Computed values

Compound	Space group	System	Theory	Result	experimental value
silver monoxide	C2/m	-	r²SCAN+rVV10, from the optical spectrum	plasma energy of the free electrons 1.81 eV	-
Mn3Pd3Si2As	P-62m	-	r²SCAN, from the Fermi surface	mean plasma frequency 3.25 eV	-
NaSbTe2	Fd-3m	-	r²SCAN, of the electrons alone, at long wavelengths	refractive index 3.727; birefringence 0.000	-
chalcopyrite BeSnAs2	I-42d	-	DFT (r2SCAN)	energy of formation -0.25 eV per atom	-
wurtzite-stannite Cu2CdGeS4	Pmn21	-	r²SCAN+rVV10	density 4.68 g/cm³; energy above competing phases -4 meV/atom; cohesive energy 3.76 eV/atom	density = 4.6067 g/cm³ (orthorhombic, from X-ray cell)
BiGaO3	Pm	-	DFT (r2SCAN)	electronic permittivity by r2SCAN 5.09	-
CsCuTeO3	P2_1/m	temperature: 300	DFT-PBEsol	share of the heat-carrying phonons' scattering that is by four-phonon collisions at 300 K by the Boltzmann equation in PBEsol 33 %; free path beyond which half of the heat is carried at 300 K by the Boltzmann equation in PBEsol 2.1 nm	-
SnTaO3F	Pna21	-	DFT (r2SCAN)	density 7.12 g/cm³; energy above competing phases 6 meV/atom; cohesive energy 6.05 eV/atom	-
TlPm2I2	R-3m	wavelength: 530, thickness: 10	r²SCAN, for the best-conducting or the mean polarisation	photon energy at which transitions between bands give an ε2 of 1 for the best-conducting or the mean polarisation 0.51 eV	-
La2OSeF2	R-3m	-	r²SCAN+rVV10	energy of formation -3.80 eV per atom	-
ScNi4H5	I4/m	-	DFT (r2SCAN)	net moment 0.00 μB per atom	-
InTa2S4	Pmm2	-	r²SCAN+rVV10	highest plasma frequency of any direction 3.01 eV; difference between the highest and the lowest plasma frequency 2.15 eV	-
PbI2	I41/amd	-	hybrid DFT (HSE06)	calculated band gap 2.39 eV	PbI2 (hexagonal, P-3m1): band gap = 2.3 eV (300 K, direct)
Zr3Nb4Zn	P4/mmm	-	DFT (r2SCAN)	density 7.62 g/cm³; energy above competing phases 21 meV/atom; states at Fermi level 1.07 per eV per atom	-
LiSi2P5	C2/m	-	r²SCAN+rVV10	volume 20.3 Å³ per atom	-
TaV2Os	F-43m	-	DFT (r2SCAN)	net moment 0.00 μB per atom	-